First-principles data

* orthorhombic Ru3Fe (Pmmn, #59): r2SCAN ρλ figure of merit along the worst transport axis 15.8 ×10⁻¹⁶ Ω m²
* tetragonal MnRb2Cl2F2 (I4/mmm, #139): r2SCAN+U E_hull 17 meV atom⁻¹, theoretical density 3.54 g/cm^3
* orthorhombic Zn3AgMg2 (Fmmm, #69): r2SCAN wavelength of the dip in reflectivity 700 nm, minimum reflectance of the dip 66 %
* rhombohedral W2TaSe4S2 (R3m, #160): r2SCAN+rVV10 total DOS at the Fermi energy calculated with SOC 0.28 per eV per atom
* trigonal ErHoCBr2 (P3m1, #156): r2SCAN+rVV10 shifted to the HSE06 gap refractive index n (λ → ∞) 2.61, high-frequency dielectric constant 6.83, optical constant n at 589 nm 2.52, Δn(λ → ∞) 0.313, 589 nm birefringence 0.092, direct optical absorption onset E_onset at 1 μm⁻¹ 1.63 eV
* Ni2Rh2Zn (C2/m): r2SCAN Ni-3d N(EF) per eV per Ni atom 0.80, Rh-4d N(EF) per eV per Rh atom 1.05, Zn-3d N(EF) per eV per Zn atom 0.023
* rhombohedral HfSm3K3S8 (R-3m, #166): r2SCAN+rVV10 electron mass m* in the basal (ab) plane 0.47 m₀, me* along c 1.7 m₀
* Y2ScRhPd2Sn3 (Amm2): HSE06 calculated E_gap 0.00 eV
* hexagonal SnAuPdLa (P6_3mc, #186): r2SCAN ρλ figure of merit along the worst transport axis 17.1 ×10⁻¹⁶ Ω m²
* orthorhombic Pd5Zr (Cmmm, #65): r2SCAN Vzz(Zr) 1.30 ×10²¹ V/m², (Vxx − Vyy)/Vzz at the Zr site 0.48, absolute value of eQV_zz/h at the zirconium nucleus 5.55 MHz, highest nuclear quadrupole resonance frequency of zirconium 1.60 MHz
* LaCrOSe2 (C2/m): r2SCAN nearest-neighbour bond length d(Cr–O) 1.99 Å, nearest-neighbour bond length d(La–O) 2.39 Å, nearest-neighbour bond length d(Cr–Se) 2.55 Å
* RaHf(BO3)2 (R-3c): r2SCAN electron mass m* in the basal (ab) plane 0.69 m₀, me* along c 1.0 m₀